crystal & space group & case & theory & largest atomic spin magnetic moment [μ_B] & measured \\
\hline
Co1 Ti1 & #221 & on the lattice of CoFe & PBEsol & 0.000 & - \\
S6 Sn2 V1 & #164 & - & HSE06 & 1.195 & - \\
Ba1 F4 Fe1 & #36 & - & r2SCAN & 3.680 & ordered moment 4.2 μB (for Fe) \\
Co1 Ni5 O6 & #164 & - & SCAN & 2.578 & - \\
B2 Eu2 Gd1 Ni7 & #194 & - & PBE+U & 6.940 & - \\
PbFe2TiO6 & R3 & on the lattice of PbFe2SnO6 & PBE+U & 4.147 & - \\
Co1 Cu1 La4 O8 & #65 & - & r2SCAN & 2.530 & - \\
Ba2 Ga3 O8 V1 & #4 & - & PBE+U & 1.860 & - \\